Calculated properties

Within GGA-PBE, monoclinic AlTaO₄ [P2/c] is found to have a formation energy per atom of -2.89 eV per atom.
HfOF2 [P21/c] was studied in GGA-PBE, where its formation energy per atom equals -3.63 eV per atom.
orthorhombic Ca₃Fe₂O₅Cl₂ [Cmme] was studied in r2SCAN+U, where its formation energy per atom equals -2.51 eV per atom.
Within r2SCAN+rVV10, orthorhombic PtPoO₄ [Pnna] is found to have a formation energy per atom of -0.87 eV per atom.
Within r2SCAN+rVV10, rhombohedral Sb₂Te₂Se [R-3m] is found to have a formation energy per atom of -0.16 eV per atom.
Within r2SCAN+U, monoclinic Mn₂V₃O₈ [Cm] is found to have a formation energy per atom of -2.27 eV per atom.
Within r2SCAN+rVV10, hexagonal U₃TiSb₅ [P6₃/mcm] is found to have a formation energy per atom of -0.67 eV per atom.
orthorhombic Li₂CoSiO₄ [Pna2₁] was studied in r2SCAN+U, where its formation energy per atom equals -2.45 eV per atom.
trigonal Hf₅Zr₄C [P-3m1] (without spin polarization) was studied in r²SCAN, where its formation energy per atom equals -0.17 eV per atom.
hexagonal CsRbSe₂ [P-62m] was studied in r2SCAN+rVV10, where its formation energy per atom equals -1.12 eV per atom.
orthorhombic CsFeO₂ [Cmce] was studied in r2SCAN+U, where its formation energy per atom equals -1.76 eV per atom.
Ba2YTaO6 [I4/m] was studied in r²SCAN, where its formation energy per atom equals -3.48 eV per atom.